1. tetragonal LuAgF4 (P4/mmm): HSE energy of formation -3.2 eV/atom
2. trigonal Zr3S5Te (P3m1): optB88-vdW energy of formation -1.7 eV/atom
3. hexagonal Ni2Cu3Al3 (P-62m): SCAN+rVV10 (remark: doubtful: it includes the strain energy of another functional's geometry) energy of formation -0.4 eV/atom
4. cubic ScPtP (F-43m): GGA-PBEsol energy of formation -1.1 eV/atom
5. ScTi2N2 (Immm): r²SCAN-L (remark: doubtful: it includes the strain energy of another functional's geometry) energy of formation -1.6 eV/atom
6. tetragonal Sb3O4I (P4/mmm): r²SCAN energy of formation -1.1 eV/atom
7. monoclinic In2Ge2ScGaSe6 (C2): HSE energy of formation -0.6 eV/atom
8. monoclinic CdPb2I6 (C2/m): r²SCAN+rVV10 energy of formation -1.0 eV/atom
9. monoclinic In3PAsSb (Cm): PET-OMat-S (machine-learned potential) energy of formation -0.2 eV/atom
10. tetragonal CdZn2Ga (P4/mmm): vdW-DF3-opt1 energy of formation 0.1 eV/atom
11. TiSn2O6 (P-31m): SevenNet-l3i5 (machine-learned potential) energy of formation -2.0 eV/atom
12. BeMg3S2Te2 (R3m): optB86b-vdW (remark: doubtful: it includes the strain energy of another functional's geometry) energy of formation -1.1 eV/atom